| Crystal | Space group | Case | Method | Elastic strain energy [meV/atom] | Uniaxial stress σ (positive in tension) [GPa] |
|---|---|---|---|---|---|
| Sn2Ge3Se3Te2 | R3m | +2.4% uniaxial strain along [010], other dimensions held | PET-OMAD-S (machine-learned potential) | 3.465 | 1.825 |